formula & functional & remark & result \\
\hline
SiN(CH$_3$)$_2$ on Si-terminated C54-TiSi$_2$(111) & rev-vdW-DF2 & - & shortest bond from adsorbate Si to surface Si 2.39 Å; shortest bond from adsorbate Si to surface Ti 2.60 Å; longest C-N bond length within the adsorbate 1.46 Å; N-Si bond length within the adsorbate 1.72 Å \\
SiICH3 adsorbed on Si-terminated TaSi2(10-12) & rev-vdW-DF2 & some starts fell apart, so it may be short-lived & shortest bond from adsorbate Si to surface Si 2.41 Å; shortest bond from adsorbate Si to surface Ta 2.53 Å; shortest bond from adsorbate I to surface Si 3.13 Å; shortest bond from adsorbate I to surface Ta 3.26 Å; C-H bond length within the adsorbate 1.10 Å; C-Si bond length within the adsorbate 1.88 Å \\
SiH2Br adsorbed on Si-terminated tetragonal MoSi2(112) & rev-vdW-DF2 & some starts fell apart, so it may be short-lived & shortest bond from adsorbate Si to surface Si 2.35 Å; longest Si-H bond length within the adsorbate 1.50 Å; Si-Br bond length within the adsorbate 2.26 Å \\
cyclo[CH(SiCl)CHCHCHCH] adsorbed on Si-terminated NiSi2(111) & rev-vdW-DF2 & - & shortest bond from adsorbate Si to surface Si 2.40 Å; shortest bond from adsorbate Si to surface Ni 2.42 Å; shortest bond from adsorbate C to surface Si 1.96 Å; Cl-Si bond length within the adsorbate 2.12 Å; Si-C bond length within the adsorbate 1.93 Å; longest C-C bond length within the adsorbate 1.59 Å \\
SiH3SiH adsorbed on Si-terminated ZrSi2(021) (axes c < a < b) & rev-vdW-DF2 & a bond is so stretched that an adsorbate may be little more than its pieces & shortest bond from adsorbate Si to surface Si 2.38 Å; shortest bond from adsorbate Si to surface Zr 2.93 Å; shortest bond from adsorbate H to surface Zr 2.12 Å; longest Si-H bond length within the adsorbate 1.61 Å \\
SiHCl on Si-terminated HfSi(210) (b < c < a setting) & rev-vdW-DF2 & - & shortest bond from adsorbate Si to surface Si 2.45 Å; shortest bond from adsorbate Si to surface Hf 2.61 Å; shortest bond from adsorbate Cl to surface Hf 2.57 Å; Si-H bond length within the adsorbate 1.50 Å; Si-Cl bond length within the adsorbate 2.33 Å \\
SiICH$_3$(ads) on Si-terminated WSi$_2$(112), tetragonal phase & rev-vdW-DF2 & - & shortest bond from adsorbate Si to surface Si 2.28 Å; shortest bond from adsorbate Si to surface W 2.58 Å; C-H bond length within the adsorbate 1.10 Å; C-Si bond length within the adsorbate 1.88 Å; Si-I bond length within the adsorbate 2.53 Å \\
SiHF2 adsorbed on Ni/Si-terminated NiSi(010) (axes b < a < c) & rev-vdW-DF2 & - & shortest bond from adsorbate Si to surface Si 2.37 Å; shortest bond from adsorbate Si to surface Ni 2.43 Å; shortest bond from adsorbate H to surface Ni 1.58 Å; longest F-Si bond length within the adsorbate 1.62 Å; Si-H bond length within the adsorbate 1.66 Å \\